DFT results

crystal & symmetry & method & formation energy [eV per atom] \\
\hline
BaSrAg₂P₂ & P-3m1, trigonal & DFT (r2SCAN) & -0.89 \\